Calculated properties

Ni-on-Ni(111) thermal ALD (pulse sequence: Ni(acac)2, HI, H2), doses: 10 Pa for 2 s then 100 Pa for 10 s then 100 Pa for 10 s, with 5 s purges, acac: acetylacetonate
functional: a mean-field microkinetic model on rev-vdW-DF2 (worse than guessing on published processes)
remark: this model missed its lab check; may miss an oxide, with no Hubbard U; the model has no sink for the precursor's carbon, so any that stays limits growth; no growth of Ni, with solid C favoured; that may be false, as this functional puts deposition too far uphill
net GPC (Ni, 100 °C): 0.00 atoms/nm²

Ni(CO)4/SiH2I2 thermal ALD of NiSi (Ni(CO)4 dosed first) on Ni/Si-terminated NiSi(111), doses: 10 Pa for 2 s then 100 Pa for 10 s, with 5 s purges
functional: a mean-field microkinetic model on rev-vdW-DF2 (worse than guessing on published processes)
remark: this model missed its lab check; growth from the precursor alone may be false; the model has no sink for the precursor's carbon, so any that stays limits growth; some by-products' volatility is assumed; unlimited, CVD-like growth from an endless supply of gas, off the film's composition, with solid C favoured
net GPC (Ni, 300 °C): 0.91 atoms/nm²
net GPC (Si, 300 °C): 0.083 atoms/nm²
net GPC (Ni, 400 °C): 22 atoms/nm²
net GPC (Si, 400 °C): 4.3 atoms/nm²

NiAl growth by thermal ALD (Ni(C5H5)(NO) → AlH(CH3)2) on NiAl(110) with Al/Ni termination, doses: 10 Pa for 2 s then 100 Pa for 10 s, with 5 s purges
functional: a mean-field microkinetic model on optB88-vdW//rev-vdW-DF2 (worse than guessing on published processes)
remark: this model missed its lab check; the model has no sink for the precursor's carbon, so any that stays limits growth; saturation is unsure, as dense layers rebuild the surface; the cycles deposit an excess of the co-reactant's metal, with solid AlN favoured; the co-reactant alone keeps depositing its own metal
net GPC (Ni, 300 °C): 0.00 atoms/nm²